DFT results

According to r²SCAN+U, SnWF6 (C2/c, no. 15) has an electron density of states mass of 9.6 m_e, an effective density of conduction states at 300 K of 7.5e+20 per cm³, a distance to the next conduction band of its spin of 0.00 eV, a distance to the conduction bottom of the other spin of 0.97 eV, a hole mass of 4.0 m_e and a hole density of states mass of 5.2 m_e.

According to r²SCAN+rVV10, Cs4RbCuSb2 (R-3m, no. 166) has an electron density of states mass of 0.24 m_e, an effective density of conduction states at 300 K of 2.9e+18 per cm³, a distance to the next conduction band of 0.49 eV, a hole mass of 1.2 m_e, a hole density of states mass of 2.4 m_e and an effective density of valence states at 300 K of 9.3e+19 per cm³.

According to r²SCAN+rVV10, NaTlRuCl6 (C2) has an electron density of states mass of 12 m_e, an effective density of conduction states at 300 K of 1e+21 per cm³, a distance to the next conduction band of its spin of 0.02 eV, a hole mass of 16 m_e, a hole density of states mass of 10 m_e and an effective density of valence states at 300 K of 8e+20 per cm³.

At the r²SCAN+rVV10 level, Ag2GeBr4 (Fdd2, no. 43) shows an electron density of states mass of 0.66 m_e, an effective density of conduction states at 300 K of 1.3e+19 per cm³, a distance to the next conduction band of 0.26 eV, a hole mass of 1.9 m_e, a hole density of states mass of 2.8 m_e and an effective density of valence states at 300 K of 1.2e+20 per cm³.

According to r²SCAN+U, CaTbMo2O8 (I-4) has an electron density of states mass of 8.4 m_e, an effective density of conduction states at 300 K of 6.1e+20 per cm³, a distance to the next conduction band of its spin of 0.02 eV, a hole density of states mass of 24 m_e, an effective density of valence states at 300 K of 2.9e+21 per cm³ and a distance to the next valence band of its spin of 2.36 eV.

According to DFT (r2SCAN), PmCoH6 (R-3m) has an electron density of states mass of 2.2 m_e, an effective density of conduction states at 300 K of 8.2e+19 per cm³, a distance to the next conduction band of 2.62 eV, a hole mass of 7.1 m_e, a hole density of states mass of 24 m_e and an effective density of valence states at 300 K of 3e+21 per cm³.

According to r²SCAN+rVV10, C18H10N2O2S2 (Cc) has an electron density of states mass of 9.2 m_e, an effective density of conduction states at 300 K of 7e+20 per cm³, a distance to the next conduction band of 0.00 eV, a hole mass of 9.6 m_e, a hole density of states mass of 8.7 m_e and an effective density of valence states at 300 K of 6.4e+20 per cm³.

At the DFT (r2SCAN) level, LiIrF6 (R-3) shows an electron density of states mass of 19 m_e, an effective density of conduction states at 300 K of 2.1e+21 per cm³, a distance to the next conduction band of its spin of 0.00 eV, a hole mass of 27 m_e, a hole density of states mass of 15 m_e and an effective density of valence states at 300 K of 1.4e+21 per cm³.

According to r²SCAN+rVV10, K2CoTiS4 (Fddd, no. 70) has an electron density of states mass of 6.9 m_e, an effective density of conduction states at 300 K of 4.6e+20 per cm³, a distance to the next conduction band of its spin of 0.00 eV, a hole mass of 4.2 m_e, a hole density of states mass of 5.8 m_e and an effective density of valence states at 300 K of 3.5e+20 per cm³.

At the r²SCAN+rVV10 level, Ba2ZnTeSe5 (Cmc21) shows an electron density of states mass of 1.1 m_e, an effective density of conduction states at 300 K of 3e+19 per cm³, a distance to the next conduction band of 0.46 eV, a hole mass of 0.95 m_e, a hole density of states mass of 1.0 m_e and an effective density of valence states at 300 K of 2.5e+19 per cm³.

At the DFT (r2SCAN) level, caesium platinide (P6_3/mmc, no. 194) shows an electron density of states mass of 4.6 m_e, an effective density of conduction states at 300 K of 2.5e+20 per cm³, a distance to the next conduction band of 0.00 eV, a hole mass of 7.7 m_e, a hole density of states mass of 20 m_e and an effective density of valence states at 300 K of 2.3e+21 per cm³.

According to r²SCAN+rVV10, C8H8O (P2_1/c, no. 14) has an electron density of states mass of 2.6 m_e, an effective density of conduction states at 300 K of 1.1e+20 per cm³, a distance to the next conduction band of 0.10 eV, a hole density of states mass of 24 m_e, an effective density of valence states at 300 K of 2.9e+21 per cm³ and a distance to the next valence band of 0.00 eV.